Calculated properties

[DD-r2SCAN] monoclinic HfO₂, Os dopant on a Hf site (OsHf), spin-polarized, total moment 0 μB at charge state -2 and 1 μB at charge state -3 (remark: a lower electronic state was found; one charge is never the lowest (negative U); one vibration describes it poorly; the host also self-traps holes; such values missed their lab check): PL FWHM (0 K, hole capture, initial charge -3) = 0.39 eV